Formula, Symmetry, System, Theory, Remark, Isotropic ²⁹Si hyperfine coupling a [MHz], Axial ²⁹Si hyperfine coupling b (A∥ = a + 2b) [MHz]
3C-SiC, F-43m, "vanadium (V, which isn't a vacancy) on Si's site, 3C polytype, charge 0, spin 1/2, about D2d symmetry, nucleus: Si with 4 C at 1.87 to 1.89 Å, 3.1 Å from the atom with the most spin, mean of 8 alike", DD-PBE0 on HSE06 geometries, the isotropic part lacks core polarization, -26.2, -1.56
β-Si3N4, P63/m, "Os on Si's site, charge +1, spin 1/2, about Cs symmetry, nucleus: Si with 4 N at 1.73 Å, 5.36 Å from the atom with the most spin, mean of 2 alike", r²SCAN on HSE06 geometries, the isotropic part lacks core polarization, -3.05, -0.38
diamond cubic silicon, "Fd-3m, #227", "defect pair of a substitutional Au impurity and a substitutional Ge impurity, charge 0, spin 3/2, about C3v symmetry, nucleus: Si with 4 Si at 2.36 Å, 5.94 Å from the atom with the most spin, mean of 6 alike", DD-PBE0 on HSE06 geometries, the ground state is unsure; the isotropic part lacks core polarization, -7.08, -1.52